Simulation summary

With HSE06, we obtain for an aluminum-for-carbon substitution in 3C-silicon carbide (charge state +1, 2 unpaired electrons) (remark: rough, as its electronic state depends on the k-points) a minimum principal value of the onsite force-constant tensor Φ_ii of the aluminum atom of 14.2 eV/Å², an intermediate principal value of the onsite force-constant tensor Φ_ii of the aluminum atom of 14.2 eV/Å² and a largest eigenvalue of the on-site force-constant matrix of Al of 23.5 eV/Å².